Simulation summary

crystal; space group; functional; remark; calculated electronic band gap [eV]
SrPdIn₃Ga; Cm; optB88-vdW; -; 0.0
Fe₄Sb₅O₁₃; P1̄; HISS; not the ground state; 2.9